Calculated properties

Task: estimate the DFT (r2SCAN) result for Ag3Ti5 [P-4m2].
Answer: magnetization M 0.38 μB/atom

Task: estimate the BLYP result for MnFe2Co3 [P4/mmm] (+2.4% biaxial strain in the (110) plane, other dimensions held).
Answer: magnetization M 2.30 μB/atom